r2SCAN+rVV10 run on CsRbO (cesium rubidium oxide) in Pnma, orthorhombic finished: density = 4.67 g/cm³, energy above competing phases = 10 meV/atom, cohesive energy = 2.63 eV/atom
DFT-PBE run on Gd-Mg-Ag compound Gd4Mg3Ag9 in Pm-3m, cubic finished: bulk modulus = 63 GPa